Ru$_{3}$Cu$_{2}$Ag (P3m1, #156) by DFT-HSE06 → calculated band gap 0.00 eV
ZnCdCl$_{4}$ (P222$_{1}$, #17) by optB88-vdW → calculated band gap 3.16 eV
KGaSnSeS3 (P1), on the lattice of KGaGeSeS3 by DFT-r2SCAN → calculated band gap 2.41 eV
β-ZrSi (Cmcm, #63), +3% biaxial strain in the (010) plane by DFT-HSE06 → calculated band gap 0.00 eV; vs experiment: unstrained ZrSi (B27, Pnma): band gap 0 eV (metallic, no gap)
TaNiGa (I4mm, #107) by DFT-HSE06 → calculated band gap 0.00 eV
YCoSn$_{2}$ (Cmcm, #63) by DFT-HSE06 → calculated band gap 0.00 eV
CsRb$_{2}$Ir$_{3}$O$_{6}$ (Cm, #8) by mBJ → calculated band gap 2.40 eV
Ca3AlGa2Si2TaO14 (C2) by r2SCAN+rVV10 → calculated band gap 4.89 eV
Zr3GeO8 (I-42m), +2.25% shear strain between [001] and [110] by HISS → calculated band gap 6.62 eV
CsCaN$_{3}$O$_{6}$ (R3, #146) by r2SCAN-L → calculated band gap 2.76 eV
YRhNi (Imma, #74) by DFT-r2SCAN → calculated band gap 0.00 eV
OsHBr6 (C2/m) by TASK → calculated band gap 0.88 eV
BaMgAl (I4/mmm, #139) by DFT-r2SCAN → calculated band gap 0.00 eV
VAg (P4/nmm, #129), at 16 GPa by DFT (LDA) → calculated band gap 0.00 eV
RbLiHgF$_{6}$ (P312, #149) by HISS (remark: doubtful: a missing or small moment may come from starting with too little spin, or none) → calculated band gap 0.00 eV
AlB$_{2}$P$_{3}$ (P3m1, #156), at 10 GPa by HSE03 → calculated band gap 0.00 eV
SrCa$_{3}$Ni$_{4}$C$_{4}$ (I$\bar{4}$2m, #121) by DFT-HSE06 → calculated band gap 0.00 eV
GaVO$_{4}$ (I4$_{1}$/a, #88) by DFT-HSE06 (remark: doubtful: it relaxed to a cell whose proportions differ from the given one's by over 8%) → calculated band gap 4.05 eV
Zr5Co (P4/mmm), +4.5% shear strain between [100] and [001] by rMS-RPBEl → calculated band gap 0.00 eV
LiSrBi (P4/nmm, #129) by DFT-HSE06 → calculated band gap 1.22 eV
Ta2Cu (I4/mmm), on the lattice of Ta2Pt by HSE12s → calculated band gap 0.00 eV
Mg$_{2}$Pb$_{5}$S$_{4}$Se$_{3}$ (R3m, #160) by HISS → calculated band gap 0.95 eV
Ca3S2Se (P-3m1), -1.2% biaxial strain in the (10-10) plane by DFT-HSE06 → calculated band gap 3.07 eV
TiGe$_{2}$ (P6$_{2}$22, #180) by vdW-DF3-opt1 → calculated band gap 0.00 eV; vs experiment: TiGe2 (Fddd): band gap 0 eV (metallic, no gap)
As$_{4}$Se$_{3}$Te$_{3}$ (Cm, #8), -2% biaxial strain in the (100) plane by rMS-RPBEl → calculated band gap 0.52 eV; vs experiment: unstrained As2Se1.5Te1.5 (alloy, amorphous): optical gap 0.94 eV (optical absorption edge)
PbHg$_{2}$ZnS$_{4}$ (I$\bar{4}$2m, #121), on the lattice of CdHg2ZnS4 by DFT-HSE06 → calculated band gap 1.45 eV
Sr$_{4}$Br$_{3}$ClI$_{4}$ (P1, #1) by DD-RSH-CAM → calculated band gap 6.46 eV
Ti$_{3}$Cu$_{2}$Al (P4/mmm, #123) by r2SCAN-L → calculated band gap 0.00 eV
SrAuGa3 (I4mm) by DFT-HSE06 → calculated band gap 0.00 eV
Al$_{3}$B$_{2}$As$_{4}$Sb (R3m, #160) by PBEsol+D3(BJ)-ATM → calculated band gap 0.00 eV
SrO$_{4}$Br$_{2}$ (Ccce, #68) by r2SCAN+rVV10 → calculated band gap 2.24 eV
TaNi$_{2}$Sn (Fm$\bar{3}$m, #225) by PBEsol+SOC → calculated band gap 0.00 eV